When an O atom (bonded to 4 In; 3.01 Å from the defect) at interstitial H (charge -1; as a hydroxyl; nearest metals In at 2.5 Å, In at 2.7 Å, In at 2.8 Å, Ga at 2.8 Å and Ga at 2.9 Å) in amorphous 10:1:1 indium-gallium-zinc oxide is calculated with r2SCAN (remark: not checked against measurements; a learned potential made the glass; it may ionize in a larger cell; metals trap two of the electrons, and in HSE06 such forms are almost never as stable as charge +1; without the cell's charged background, about 0.2 eV higher per unit of positive charge; with the core hole its sign may differ), the initial-state O 1s core-level binding energy shift relative to the O average in the defect-free film is 0.07 eV and the initial-state chemical shift of the O 1s XPS binding energy from the same atom's defect-free value is -0.20 eV.
We ran r2SCAN on an O atom (bonded to 4 Ga; 3.62 Å from the defect) at interstitial H (charge +1; as a hydroxyl; nearest metals Ga at 2.3 Å, Ga at 2.5 Å, Ga at 2.6 Å, Ga at 2.7 Å and Ga at 2.9 Å) in amorphous indium gallium oxide with an atomic In:Ga ratio of 1:5 (remark: not checked against measurements; a learned potential made the glass; without the cell's charged background, about 0.2 eV higher per unit of positive charge; with the core hole its sign may differ) and found that its initial-state O 1s core-level binding energy shift relative to the O average in the defect-free film is 0.47 eV and its initial-state chemical shift of the O 1s XPS binding energy from the same atom's defect-free value is 0.12 eV.
When an O atom (bonded to 2 Ga and 1 Zn; 3.88 Å from the defect) at interstitial H (charge -1; as H on metal; nearest metals Ga at 1.6 Å, In at 2.1 Å, In at 2.9 Å, Zn at 3.4 Å and Ga at 3.7 Å) in amorphous In-Ga-Zn oxide (In:Ga:Zn = 2:1:3) is calculated with r2SCAN (remark: not checked against measurements; a learned potential made the glass; usually not the lowest form at this charge; includes a lasting rearrangement of the glass; without the cell's charged background, about 0.2 eV higher per unit of positive charge; with the core hole its sign may differ), the initial-state O 1s core-level binding energy shift relative to the O average in the defect-free film is 0.24 eV and the initial-state chemical shift of the O 1s XPS binding energy from the same atom's defect-free value is 0.14 eV.
When an O atom (neighbours Ga at 1.88 Å (which has 4 O), Ga at 1.92 Å (4 O), Ga at 1.95 Å (5 O); 2.45 Å from the defect) at an O vacancy holding one H (charge -1; as H on metal; the missing O was bonded to 2 Ga and 1 Zn; nearest metals Ga at 1.3 Å, Ga at 1.7 Å, Zn at 2.1 Å, Ga at 3.0 Å and Ga at 3.5 Å) in amorphous 1:4:1 indium-gallium-zinc oxide is calculated with r2SCAN (remark: not checked against measurements; a learned potential made the glass; metals trap two of the electrons, and in HSE06 such forms are almost never as stable as charge +1; without the cell's charged background, about 0.2 eV higher per unit of positive charge; with the core hole its sign may differ), the initial-state O 1s core-level binding energy shift relative to the O average in the defect-free film is 0.61 eV and the initial-state chemical shift of the O 1s XPS binding energy from the same atom's defect-free value is 0.77 eV.
When an O atom (bonded to 3 Ga; 2.87 Å from the defect) at interstitial H (charge -1; as H on metal; nearest metals Ga at 1.5 Å, Ga at 2.4 Å, Ga at 2.8 Å, Ga at 3.1 Å and Ga at 3.3 Å) in amorphous 2:3:1 indium-gallium-zinc oxide is calculated with r2SCAN (remark: not checked against measurements; a learned potential made the glass; usually not the lowest form at this charge; includes a lasting rearrangement of the glass; without the cell's charged background, about 0.2 eV higher per unit of positive charge; with the core hole its sign may differ), the initial-state O 1s core-level binding energy shift relative to the O average in the defect-free film is 0.44 eV and the initial-state chemical shift of the O 1s XPS binding energy from the same atom's defect-free value is -0.34 eV.
We ran r2SCAN on an O atom (bonded to 4 Zn; 2.94 Å from the defect) at an O vacancy holding two H (charge +2; as one H on metal and a hydroxyl; the missing O was bonded to 2 In and 2 Zn; nearest metals Zn at 1.9 Å, Zn at 1.9 Å, In at 2.6 Å, In at 2.9 Å and Zn at 3.3 Å) in amorphous indium zinc oxide with an atomic In:Zn ratio of 1:5 (remark: not checked against measurements; a learned potential made the glass; without the cell's charged background, about 0.2 eV higher per unit of positive charge; with the core hole its sign may differ) and found that its initial-state O 1s core-level binding energy shift relative to the O average in the defect-free film is 0.16 eV and its initial-state chemical shift of the O 1s XPS binding energy from the same atom's defect-free value is 0.07 eV.
We ran r2SCAN on an O atom (bonded to 4 In; 2.82 Å from the defect) at an O vacancy (charge +2; the missing O was bonded to 1 In and 3 Zn; nearest metals Zn at 2.2 Å, In at 2.2 Å, Zn at 2.3 Å, Zn at 2.3 Å and In at 2.8 Å) in amorphous In-Ga-Zn oxide (In:Ga:Zn = 5:1:3) (remark: not checked against measurements; a learned potential made the glass; without the cell's charged background, about 0.2 eV higher per unit of positive charge; with the core hole its sign may differ) and found that its initial-state O 1s core-level binding energy shift relative to the O average in the defect-free film is 0.22 eV and its initial-state chemical shift of the O 1s XPS binding energy from the same atom's defect-free value is 0.20 eV.
When an O atom (bonded to 3 Ga and 1 Zn; to 2 Ga and 1 Zn without the defect; 2.86 Å from the defect) at interstitial H (charge -1; as a hydroxyl; nearest metals Ga at 2.4 Å, Zn at 2.5 Å, Ga at 2.7 Å, Zn at 2.8 Å and Ga at 2.9 Å) in amorphous Ga-Zn oxide (Ga:Zn = 2:1) is calculated with r2SCAN (remark: not checked against measurements; a learned potential made the glass; metals trap two of the electrons; includes a lasting rearrangement of the glass; without the cell's charged background, about 0.2 eV higher per unit of positive charge; with the core hole its sign may differ), the initial-state O 1s core-level binding energy shift relative to the O average in the defect-free film is -0.12 eV and the initial-state chemical shift of the O 1s XPS binding energy from the same atom's defect-free value is 0.17 eV.
When an O atom (bonded to 1 Ga and 2 Zn; 2.70 Å from the defect) at interstitial H (charge -1; as H on metal; nearest metals Zn at 1.6 Å, Zn at 1.7 Å, In at 2.9 Å, In at 2.9 Å and Zn at 3.0 Å) in amorphous In-Ga-Zn oxide (In:Ga:Zn = 1:1:4) is calculated with r2SCAN (remark: not checked against measurements; a learned potential made the glass; usually not the lowest form at this charge; without the cell's charged background, about 0.2 eV higher per unit of positive charge; with the core hole its sign may differ), the initial-state O 1s core-level binding energy shift relative to the O average in the defect-free film is -0.09 eV and the initial-state chemical shift of the O 1s XPS binding energy from the same atom's defect-free value is -0.08 eV.
When an O atom (bonded to 2 In and 1 Ga; 2.88 Å from the defect) at interstitial H (charge +1; as a hydroxyl; nearest metals In at 2.5 Å, In at 2.7 Å, In at 2.9 Å, In at 3.0 Å and In at 3.1 Å) in amorphous indium gallium oxide with an atomic In:Ga ratio of 3:1 is calculated with r2SCAN (remark: not checked against measurements; a learned potential made the glass; without the cell's charged background, about 0.2 eV higher per unit of positive charge; with the core hole its sign may differ), the initial-state O 1s core-level binding energy shift relative to the O average in the defect-free film is 0.07 eV and the initial-state chemical shift of the O 1s XPS binding energy from the same atom's defect-free value is 0.22 eV.
We ran r2SCAN on an O atom (bonded to 2 In, 1 Ga and 1 Zn; to 1 In, 1 Ga and 1 Zn without the defect; 3.95 Å from the defect) at an O vacancy (charge +2; the missing O was bonded to 1 In, 1 Ga and 1 Zn; nearest metals Ga at 1.9 Å, Zn at 2.1 Å, In at 3.0 Å, In at 3.1 Å and In at 3.4 Å) in amorphous 1:2:1 indium-gallium-zinc oxide (remark: not checked against measurements; a learned potential made the glass; the structure isn't a minimum in HSE06; includes a lasting rearrangement of the glass; without the cell's charged background, about 0.2 eV higher per unit of positive charge; with the core hole its sign may differ) and found that its initial-state O 1s core-level binding energy shift relative to the O average in the defect-free film is 0.45 eV and its initial-state chemical shift of the O 1s XPS binding energy from the same atom's defect-free value is 0.81 eV.
When an O atom (bonded to 3 In and 2 Zn; to 3 In and 1 Zn without the defect; 3.93 Å from the defect) at an O vacancy (charge +2; the missing O was bonded to 2 In and 2 Zn; nearest metals Zn at 2.0 Å, In at 2.2 Å, Zn at 2.3 Å, In at 2.4 Å and In at 3.6 Å) in amorphous In-Zn oxide (In:Zn = 2:1) is calculated with r2SCAN (remark: not checked against measurements; a learned potential made the glass; includes a lasting rearrangement of the glass; without the cell's charged background, about 0.2 eV higher per unit of positive charge; with the core hole its sign may differ), the initial-state O 1s core-level binding energy shift relative to the O average in the defect-free film is 0.01 eV and the initial-state chemical shift of the O 1s XPS binding energy from the same atom's defect-free value is -0.16 eV.
We ran r2SCAN on an O atom (neighbours Ga at 1.84 Å (which has 4 O), Ga at 1.87 Å (5 O), Ga at 1.89 Å (6 O)) in amorphous indium gallium oxide with an atomic In:Ga ratio of 1:2 (quenched, defect-free, sample ID 6) (remark: not checked against measurements; a learned potential made the glass) and found that its initial-state O 1s core-level binding energy shift relative to the O average in the defect-free film is -0.58 eV.
We ran r2SCAN on an O atom (bonded to 1 In and 2 Ga; 2.70 Å from the defect) at an O vacancy with two H 2.1 and 4.1 Å away (charge +2; as one H on metal and a hydroxyl; the missing O was bonded to 1 In and 2 Ga; the metals nearest to the vacant site are Ga at 2.4 Å, In at 2.5 Å, Ga at 2.6 Å, In at 3.2 Å and In at 3.3 Å) in amorphous In-Ga-Zn oxide (In:Ga:Zn = 3:2:1) (remark: not checked against measurements; a learned potential made the glass; without the cell's charged background, about 0.2 eV higher per unit of positive charge; with the core hole its sign may differ) and found that its initial-state O 1s core-level binding energy shift relative to the O average in the defect-free film is 0.48 eV and its initial-state chemical shift of the O 1s XPS binding energy from the same atom's defect-free value is 0.49 eV.
When an O atom (bonded to 2 In, 1 Ga and 1 Zn; 2.63 Å from the defect) at an O vacancy holding two H (charge +2; as one H on metal and a hydroxyl; the missing O was bonded to 1 In, 1 Ga and 2 Zn; nearest metals Zn at 2.0 Å, Zn at 2.0 Å, In at 2.2 Å, Ga at 2.4 Å and Zn at 3.4 Å) in amorphous 1:1:2 indium-gallium-zinc oxide is calculated with r2SCAN (remark: not checked against measurements; a learned potential made the glass; without the cell's charged background, about 0.2 eV higher per unit of positive charge; with the core hole its sign may differ), the initial-state O 1s core-level binding energy shift relative to the O average in the defect-free film is 0.50 eV and the initial-state chemical shift of the O 1s XPS binding energy from the same atom's defect-free value is 0.66 eV.
When an O atom (bonded to 2 In and 1 Ga; 2.98 Å from the defect) at interstitial H (charge -1; as H on metal; nearest metals In at 1.8 Å, In at 2.2 Å, In at 2.5 Å, Ga at 3.0 Å and Ga at 3.2 Å) in amorphous indium gallium oxide with an atomic In:Ga ratio of 1:1 is calculated with r2SCAN (remark: not checked against measurements; a learned potential made the glass; usually not the lowest form at this charge; without the cell's charged background, about 0.2 eV higher per unit of positive charge; with the core hole its sign may differ), the initial-state O 1s core-level binding energy shift relative to the O average in the defect-free film is -0.35 eV and the initial-state chemical shift of the O 1s XPS binding energy from the same atom's defect-free value is -0.28 eV.
When an O atom (bonded to 2 In and 2 Zn; 3.35 Å from the defect) at an O vacancy holding one H (charge +1; as H on metal; the missing O was bonded to 2 In and 2 Zn; nearest metals Zn at 1.9 Å, In at 2.0 Å, Zn at 2.3 Å, In at 2.4 Å and Zn at 3.3 Å) in amorphous indium zinc oxide with an atomic In:Zn ratio of 1:2 is calculated with r2SCAN (remark: not checked against measurements; a learned potential made the glass; without the cell's charged background, about 0.2 eV higher per unit of positive charge; with the core hole its sign may differ), the initial-state O 1s core-level binding energy shift relative to the O average in the defect-free film is 0.11 eV and the initial-state chemical shift of the O 1s XPS binding energy from the same atom's defect-free value is -0.16 eV.
When an O atom (bonded to 1 In and 2 Zn; 3.02 Å from the defect) at interstitial H (charge +1; as a hydroxyl; nearest metals Ga at 2.3 Å, Ga at 2.6 Å, In at 2.7 Å, Zn at 3.2 Å and In at 3.2 Å) in amorphous 4:1:1 indium-gallium-zinc oxide is calculated with r2SCAN (remark: not checked against measurements; a learned potential made the glass; without the cell's charged background, about 0.2 eV higher per unit of positive charge; with the core hole its sign may differ), the initial-state O 1s core-level binding energy shift relative to the O average in the defect-free film is -0.77 eV and the initial-state chemical shift of the O 1s XPS binding energy from the same atom's defect-free value is -0.03 eV.
We ran r2SCAN on an O atom (bonded to 2 Ga and 1 Zn; 4.00 Å from the defect) at an O vacancy holding two H (charge 0; as two H on metals; the missing O was bonded to 1 Ga and 3 Zn; nearest metals Zn at 1.7 Å, Zn at 2.0 Å, Ga at 2.3 Å, Zn at 2.9 Å and Ga at 3.2 Å) in amorphous 1:3:2 indium-gallium-zinc oxide (remark: not checked against measurements; a learned potential made the glass; with the core hole its sign may differ) and found that its initial-state O 1s core-level binding energy shift relative to the O average in the defect-free film is 0.14 eV and its initial-state chemical shift of the O 1s XPS binding energy from the same atom's defect-free value is 0.11 eV.
When an O atom (bonded to 1 In and 3 Zn; to 1 In and 2 Zn without the defect; 2.60 Å from the defect) at an O vacancy with one H 2.9 Å away (charge -1; as H on metal; the missing O was bonded to 1 Ga and 2 Zn; the metals nearest to the vacant site are Ga at 1.5 Å, Zn at 1.7 Å, Zn at 1.8 Å, Zn at 2.7 Å and Ga at 3.3 Å) in amorphous 1:3:6 indium-gallium-zinc oxide is calculated with r2SCAN (remark: not checked against measurements; a learned potential made the glass; metals trap two of the electrons, and in HSE06 such forms are almost never as stable as charge +1; without the cell's charged background, about 0.2 eV higher per unit of positive charge; with the core hole its sign may differ), the initial-state O 1s core-level binding energy shift relative to the O average in the defect-free film is -0.01 eV and the initial-state chemical shift of the O 1s XPS binding energy from the same atom's defect-free value is -0.22 eV.
When an O atom (bonded to 4 Zn; 3.09 Å from the defect) at an O vacancy with one H 4.0 Å away (charge +1; as H on metal; the missing O was bonded to 1 In and 2 Zn; the metals nearest to the vacant site are Zn at 1.8 Å, In at 2.2 Å, Zn at 2.3 Å, In at 2.8 Å and Ga at 3.1 Å) in amorphous InGaZnO4 cooled from the melt at 270 K/ps is calculated with r2SCAN (remark: not checked against measurements; a learned potential made the glass; includes a lasting rearrangement of the glass; without the cell's charged background, about 0.2 eV higher per unit of positive charge; with the core hole its sign may differ), the initial-state O 1s core-level binding energy shift relative to the O average in the defect-free film is 0.10 eV and the initial-state chemical shift of the O 1s XPS binding energy from the same atom's defect-free value is -0.34 eV.
We ran r2SCAN on an O atom (bonded to 4 In; 1.70 Å from the defect) at an O vacancy (charge +2; the missing O was bonded to 3 In; nearest metals In at 2.0 Å, In at 2.1 Å, In at 2.2 Å, In at 3.4 Å and In at 3.6 Å) in amorphous In2O3 (remark: not checked against measurements; a learned potential made the glass; without the cell's charged background, about 0.2 eV higher per unit of positive charge; with the core hole its sign may differ) and found that its initial-state O 1s core-level binding energy shift relative to the O average in the defect-free film is 0.35 eV and its initial-state chemical shift of the O 1s XPS binding energy from the same atom's defect-free value is 0.45 eV.
We ran r2SCAN on an O atom (bonded to 4 Zn; 3.38 Å from the defect) at an O vacancy (charge +2; the missing O was bonded to 4 Zn; nearest metals Zn at 2.4 Å, Zn at 2.5 Å, Zn at 2.7 Å, Zn at 2.8 Å and Zn at 3.2 Å) in amorphous Ga-Zn oxide (Ga:Zn = 1:2) (remark: not checked against measurements; a learned potential made the glass; without the cell's charged background, about 0.2 eV higher per unit of positive charge; with the core hole its sign may differ) and found that its initial-state O 1s core-level binding energy shift relative to the O average in the defect-free film is -0.01 eV and its initial-state chemical shift of the O 1s XPS binding energy from the same atom's defect-free value is 0.10 eV.
When an O atom (bonded to 1 Ga and 2 Zn; 3.41 Å from the defect) at interstitial H (charge +1; as a hydroxyl; nearest metals Zn at 2.5 Å, Zn at 2.5 Å, Zn at 2.6 Å, Zn at 2.8 Å and Zn at 2.9 Å) in amorphous gallium zinc oxide with an atomic Ga:Zn ratio of 1:5 is calculated with r2SCAN (remark: not checked against measurements; a learned potential made the glass; includes a lasting rearrangement of the glass; without the cell's charged background, about 0.2 eV higher per unit of positive charge; with the core hole its sign may differ), the initial-state O 1s core-level binding energy shift relative to the O average in the defect-free film is -0.20 eV and the initial-state chemical shift of the O 1s XPS binding energy from the same atom's defect-free value is -0.09 eV.